Simulation summary

crystal, space group, system, method, remark, result
NbSSe, No. 156, with the lattice vectors of MoSSe, HSE06+D3(BJ), -, density of states within about 0.2 eV of the Fermi level 0.560 states/eV per atom
Zr2MnZn, No. 123, under 2.5 GPa pressure, DFT-PBEsol, -, density of states within about 0.2 eV of the Fermi level 0.785 states/eV per atom; mean Fermi velocity 3.390 10⁵ m/s
TiNb4C4, No. 87, +2% [110] uniaxial strain, TPSS, -, density of states within about 0.2 eV of the Fermi level 0.483 states/eV per atom
MnPtPdCu, No. 216, -, hybrid DFT (HSE06), not the ground state, density of states within about 0.2 eV of the Fermi level 0.163 states/eV per atom; spin polarisation near the Fermi level -2.39 %; largest spin moment on one atom 4.392 μB